{"formula": "GdTlK₂I₆", "sg": "C2, no. 5", "xc": "r²SCAN+rVV10", "bulk modulus B0 [GPa]": 9}
{"formula": "YPtAuGa2", "sg": "P4/nmm", "xc": "r²SCAN", "bulk modulus B0 [GPa]": 125}
{"formula": "CrScSr₃O₆", "sg": "R-3c, no. 167", "xc": "r²SCAN+U", "bulk modulus B0 [GPa]": 122}
{"formula": "CaAl2C2", "sg": "P-3m1", "xc": "r²SCAN", "bulk modulus B0 [GPa]": 132}
{"formula": "Cu₂GeTe₄", "sg": "I-42m, no. 121", "xc": "r²SCAN+rVV10", "bulk modulus B0 [GPa]": 39}
{"formula": "Ca4Ag3Ge", "sg": "R-3m", "xc": "r²SCAN", "bulk modulus B0 [GPa]": 43}
{"formula": "C₂H₈Cl₅Hg₂N", "sg": "P2₁/c, no. 14", "xc": "r²SCAN+rVV10", "bulk modulus B0 [GPa]": 14}
{"formula": "AlP₃O₉", "sg": "Cc, no. 9", "xc": "r²SCAN", "bulk modulus B0 [GPa]": 76}
{"formula": "SrNiCuGe2", "sg": "I-4m2", "xc": "r²SCAN", "bulk modulus B0 [GPa]": 81}
{"formula": "In₂AgTe₃", "sg": "Imm2, no. 44", "xc": "r²SCAN+rVV10", "bulk modulus B0 [GPa]": 31}
{"formula": "ZrMg₅Sc₄", "sg": "P4/mmm, no. 123", "xc": "r²SCAN", "bulk modulus B0 [GPa]": 56}
{"formula": "Ti8PdCu3", "sg": "P4/mmm", "xc": "r²SCAN", "bulk modulus B0 [GPa]": 139}